r2SCAN meta-GGA gives the Mg-In compound MgIn2 [#12] a L* of 96, a CIELAB a* of 0.00, a CIELAB b* of 0.00 and a C* (CIELAB color) of 0.00.

r2SCAN meta-GGA predicts that the rhodium zinc phosphide Rh6ZnP4 [#187] has a L* of 74, a CIELAB a* of 1, a CIELAB b* of -2 and a C* (CIELAB color) of 2.

r2SCAN meta-GGA gives the calcium palladium indium boride Ca2Pd6InB [#12] a L* of 81, a CIELAB a* of -1, a CIELAB b* of 2 and a C* (CIELAB color) of 2.

r2SCAN meta-GGA predicts that Y3Ni2PdAl3 [P-62m] has a L* of 77, a CIELAB a* of 0.00, a CIELAB b* of -3 and a C* (CIELAB color) of 3.

r2SCAN meta-GGA predicts that the palladium bismuth antimonide Pd8Bi2Sb [#71] has a L* of 80, a CIELAB a* of 1, a CIELAB b* of 4 and a C* (CIELAB color) of 4.

r2SCAN meta-GGA predicts that LaRuIrSi2 [I-4m2] has a L* of 72, a CIELAB a* of -3, a CIELAB b* of 4 and a C* (CIELAB color) of 5.

r2SCAN meta-GGA predicts that the V-W-Mo compound V3WMo4 [#123] has a L* of 81, a CIELAB a* of 0.00, a CIELAB b* of 1 and a C* (CIELAB color) of 2.

r2SCAN meta-GGA gives the Mg-Cu-Au-In compound Mg2CuAu4In [#166] a L* of 90, a CIELAB a* of -3, a CIELAB b* of 1 and a C* (CIELAB color) of 3.

r2SCAN meta-GGA predicts that A15 Ta3Au has a L* of 83, a CIELAB a* of -4, a CIELAB b* of 3 and a C* (CIELAB color) of 5.

r2SCAN meta-GGA gives Fe3Rh4Ga [P4/mmm] a L* of 79, a CIELAB a* of 1, a CIELAB b* of -2 and a C* (CIELAB color) of 2.

r2SCAN meta-GGA predicts that the calcium platinum gallium silicide Ca2Pt7GaSi3 [#119] has a L* of 81, a CIELAB a* of 0.00, a CIELAB b* of 4 and a C* (CIELAB color) of 4.

r2SCAN meta-GGA predicts that the La-Ta-Ni compound LaTa2Ni9 [#166] has a L* of 85, a CIELAB a* of -2, a CIELAB b* of 5 and a C* (CIELAB color) of 5.

r2SCAN meta-GGA predicts that the Sc-Ag-Zn compound Sc3Ag2Zn7 [#166] has a L* of 74, a CIELAB a* of 8, a CIELAB b* of 7 and a C* (CIELAB color) of 10.

r2SCAN meta-GGA gives the Ag-Ga-Al compound Ag5Ga2Al4 [#12] a L* of 89, a CIELAB a* of 1, a CIELAB b* of 2 and a C* (CIELAB color) of 2.

r2SCAN meta-GGA predicts that the Nb-Pd-Ag compound Nb3PdAg [#107] has a L* of 81, a CIELAB a* of -1, a CIELAB b* of 1 and a C* (CIELAB color) of 1.

r2SCAN meta-GGA gives the barium zinc germanide BaZn2Ge2 [#139] a L* of 77, a CIELAB a* of 2, a CIELAB b* of -3 and a C* (CIELAB color) of 4.

r2SCAN meta-GGA predicts that the barium bismuth thorium oxide Ba3Bi2ThO9 [#164] has a L* of 39, a CIELAB a* of -2, a CIELAB b* of -12 and a C* (CIELAB color) of 13.

r2SCAN meta-GGA gives the Ba-Ni-Ga compound BaNi6Ga4 [#187] a L* of 79, a CIELAB a* of -1, a CIELAB b* of 8 and a C* (CIELAB color) of 8.

r2SCAN meta-GGA gives the bismuth palladium platinum oxide BiPdPtO6 [#163] a L* of 59, a CIELAB a* of 0.00, a CIELAB b* of 4 and a C* (CIELAB color) of 4.

r2SCAN meta-GGA predicts that the cobalt iron germanide Co2FeGe [#123] has a L* of 81, a CIELAB a* of -2, a CIELAB b* of 4 and a C* (CIELAB color) of 5.

r2SCAN meta-GGA predicts that SrCa3Sn12 [P4/mmm] has a L* of 94, a CIELAB a* of -1, a CIELAB b* of 3 and a C* (CIELAB color) of 3.

r2SCAN+rVV10 predicts that BaMnC [P4/nmm] has a L* of 69, a CIELAB a* of 2, a CIELAB b* of 14 and a C* (CIELAB color) of 14.

r2SCAN meta-GGA gives gamma-TiCu [P4/nmm] a L* of 83, a CIELAB a* of -6, a CIELAB b* of 8 and a C* (CIELAB color) of 10.

r2SCAN meta-GGA gives the Mn-Cu-Ga compound MnCu4Ga [#65] a L* of 78, a CIELAB a* of 5, a CIELAB b* of 6 and a C* (CIELAB color) of 8.

r2SCAN meta-GGA predicts that the Fe-Nb-Al compound Fe2NbAl [#123] has a L* of 80, a CIELAB a* of 1, a CIELAB b* of 1 and a C* (CIELAB color) of 1.

r2SCAN meta-GGA gives the Sc-Ga-Al compound ScGa2Al3 [#15] a L* of 87, a CIELAB a* of 0.00, a CIELAB b* of 0.00 and a C* (CIELAB color) of 1.

r2SCAN meta-GGA gives MgPt6Ga8 [R-3] a L* of 74, a CIELAB a* of -2, a CIELAB b* of -5 and a C* (CIELAB color) of 5.

r2SCAN meta-GGA predicts that the Sr-Ag-Al compound Sr3Ag4Al4 [#217] has a L* of 82, a CIELAB a* of -3, a CIELAB b* of 3 and a C* (CIELAB color) of 4.

r2SCAN+rVV10 predicts that SiTe [#164] has a L* of 81, a CIELAB a* of -4, a CIELAB b* of 10 and a C* (CIELAB color) of 11.

r2SCAN meta-GGA gives the Ca-Mg-Zn compound CaMg5Zn2 [#71] a L* of 90, a CIELAB a* of -1, a CIELAB b* of 0.00 and a C* (CIELAB color) of 1.

r2SCAN meta-GGA gives the lutetium iron carbide LuFeC2 [#38] a L* of 70, a CIELAB a* of 2, a CIELAB b* of 5 and a C* (CIELAB color) of 5.

r2SCAN meta-GGA predicts that the calcium iridium silicide CaIr3Si2 [#191] has a L* of 81, a CIELAB a* of -1, a CIELAB b* of 0.00 and a C* (CIELAB color) of 1.